{"formula": "Ba3HfTi2O9", "sg": "Amm2", "case": "+2% [001] uniaxial strain", "xc": "MACE-MPA-0 (machine-learned potential)", "energy relative to the unstrained cell [meV/atom]": 2.461, "uniaxial stress, positive in tension [GPa]": 2.720}
{"formula": "tetragonal tungsten disilicide", "case": "-3.6% (001) biaxial strain, out-of-plane dimension fixed", "xc": "DFT (PBE)", "lowest optical phonon at the zone centre (negative if imaginary) [cm⁻¹]": 302.8}